Simulation summary

## tetragonal Li2ScBS4 in I-4, in the Li2AlBS4 lattice
DFT-HSE06 results
mean distance to the closest neighbouring atom: 2.092 Å
⟨dNN⟩ (Sc site, 4-fold coordination): 2.405 Å

## V3Fe in Pm-3n, -2.25% biaxial strain in the (001) plane, other dimensions held
DFT-r2SCAN results
mean distance to the closest neighbouring atom: 2.335 Å
minimum first-shell distance around V: 2.255 Å
longest V–neighbour distance in the first coordination sphere: 2.805 Å

## rhombohedral Ga3Al2P2Sb3 in R3m, in the Ga3Al2As2Sb3 lattice
DFT-HSE06 results
mean distance to the closest neighbouring atom: 2.526 Å
⟨dNN⟩ (P site, 4-fold coordination): 2.499 Å

## monoclinic SnGeSi6 in Pm, sheared by +0.75% between the [100] and [001] axes
DFT-r2SCAN results
mean distance to the closest neighbouring atom: 2.385 Å
minimum first-shell distance around Ge: 2.416 Å
longest Ge–neighbour distance in the first coordination sphere: 2.613 Å

## hexagonal ThTlInF6 in P-6, +3% (0001) biaxial strain, out-of-plane dimension fixed
DFT-r2SCAN results
mean distance to the closest neighbouring atom: 2.472 Å
minimum first-shell distance around In: 2.818 Å
longest In–neighbour distance in the first coordination sphere: 3.101 Å

## Na2InAlSe4 in I-4, on the lattice of Ag2InAlSe4
DFT-HSE06 results
mean distance to the closest neighbouring atom: 2.475 Å
⟨dNN⟩ (Na site, 4-fold coordination): 2.727 Å

## Ba2SrMn2O8 in R-3m, +1.5% biaxial strain in the (0001) plane, other dimensions held
DFT-HSE06 results
mean distance to the closest neighbouring atom: 1.881 Å
minimum first-shell distance around Ba: 2.521 Å
longest Ba–neighbour distance in the first coordination sphere: 2.956 Å

## trigonal Ga2AlNP2 in P3m1, +3% (0001) biaxial strain, out-of-plane dimension fixed
DFT-r2SCAN results
mean distance to the closest neighbouring atom: 2.170 Å
minimum first-shell distance around P: 2.331 Å
longest P–neighbour distance in the first coordination sphere: 2.361 Å